First-principles data

Within PET-MAD-S 1.6 (machine-learned potential), a sheet of Mo2W2Te5Se3 is found to have an energy of mixing from WMoTe4 and WMoSe4 as such sheets of 14.66 meV/atom.
A sheet of MoWTeSe3 was studied in PBEsol, where its energy of mixing from WMoTe4 and WMoSe4 as such sheets equals 8.497 meV/atom.
A sheet of MoWTe3Se was studied in PET-OMAD-S (machine-learned potential), where its energy of mixing from WMoTe4 and WMoSe4 as such sheets equals -17.19 meV/atom.